{"formula": "Na2LaBiSe4", "sg": "P2/m", "xc": "r²SCAN-L", "theoretical smallest direct gap [eV]": 2.090}
{"formula": "AlSiO3", "sg": "P-31m", "case": "+0.5% biaxial strain in the (0001) plane", "xc": "GW (G0W0@r²SCAN)", "theoretical smallest direct gap [eV]": 8.449}
{"formula": "C7H6As2", "sg": "P21", "xc": "HSE06+D3", "theoretical smallest direct gap [eV]": 2.648}
{"formula": "C6H6S6", "sg": "P2_1/c", "case": "ε_[010] = +0.8%, uniaxial", "xc": "HSE06+D3", "theoretical smallest direct gap [eV]": 3.544, "hole mass (harmonic mean over directions) [m_e]": 3.930, "energy relative to the unstrained cell [meV/atom]": 0.006, "uniaxial stress, positive in tension [GPa]": 0.130}
{"formula": "Li2CuSbS4", "sg": "Pc", "case": "(001)-plane biaxial strain: -1%", "xc": "HSE06", "theoretical smallest direct gap [eV]": 2.180, "median energy of the optical transitions [eV]": 6.647}
{"formula": "NaRhSe2", "sg": "R-3m", "xc": "HSE06", "theoretical smallest direct gap [eV]": 1.820}
{"formula": "Cd4MgZnSe4Te2", "sg": "Pmm2", "case": "at 3 GPa", "xc": "DD-r²SCANH", "theoretical smallest direct gap [eV]": 2.141}
{"formula": "ZrMo2O8", "sg": "P-3m1", "case": "at 4.5 GPa", "xc": "r²SCAN0", "theoretical smallest direct gap [eV]": 5.525}
{"formula": "C22H24S4", "sg": "P-1", "xc": "HSE06+D3(BJ)", "remark": "doubtful: the cell isn't fully relaxed", "theoretical smallest direct gap [eV]": 2.659, "hole mass (harmonic mean over directions) [m_e]": 2.012}
{"formula": "H-type La2Si2O7", "sg": "P-1", "case": "ε_[010] = -0.8%, uniaxial", "xc": "PBEsol", "theoretical smallest direct gap [eV]": 4.893}
{"formula": "Sr3ZrTi2O9", "sg": "Cmmm", "case": "at 6 GPa", "xc": "B3LYP", "theoretical smallest direct gap [eV]": 4.413}
{"formula": "Pb3CdSe2Te2", "sg": "R-3m", "xc": "HSE06", "theoretical smallest direct gap [eV]": 1.201}